Computed values

Compound  System  Method  Remark  Band composition (share of the assigned motion) [%]
α-cristobalite SiO2(101) surface with 4.9 single silanol groups per nm²  band of the Mo-N stretch of NH2 bonded to Mo (mixed with the wag of NH2 bonded to Mo; one mode per cell) at the reacting site after the step O-MoCl4* + NH3 → O-MoCl3(NH2)* + HCl (earlier: MoCl5 binds at O-H and loses Cl as HCl), 1.6 nm² per periodic cell  r2SCAN+rVV10  the product may have lower forms  57
β-Si3N4(0001) with 6.0 NH2/nm² and 6.0 NH/nm²  band of the wag of NH2 bonded to Hf and Si (the 3rd highest in wavenumber of 3 such; one mode per cell) at the reacting site after the step N-H* + HfCl4 → N-HfCl3* + HCl, 1.5 nm² per periodic cell  r2SCAN+rVV10  the product may have lower forms; less sure, as it couples to atoms that were held  76
hydroxylated monoclinic HfO2(-111), with 2.3 terminal OH and 2.3 bridging OH per nm²  band of the skeletal bend at C bonded to two C and N (mixed with the skeletal bend at CH bonded to two C; skeletal bend at Hf bonded to N and six O; the 3rd highest in wavenumber of 3 such; one mode per cell) at the reacting site after the step OH* + aniline → NHPh* + H2O, 1.3 nm² cell  r2SCAN+rVV10  the product may have lower forms  40
bare iridium (111) substrate  band of the skeletal bend at CH bonded to two C and Ir (mixed with the symmetric Ir-C stretch of CH bonded to two C and Ir; the 4th highest in wavenumber of 4 such; 2 modes per cell) at the reacting site after the step RuCp2 → Ru(C5H5)* + C5H5*, 1.0 nm² per periodic cell  r2SCAN+rVV10  the product may have lower forms  50